First-principles data

compound & symmetry & case & functional & remark & computed lowest direct band-gap energy E_dir [eV] \\
\hline
K5H3F2 & C2/m & (100) surface, 11.1 Å film & PBEsol+D3 & doubtful & 3.004 \\
LaZrSbO6 & P312, trigonal & - & HSE12s & - & 5.447 \\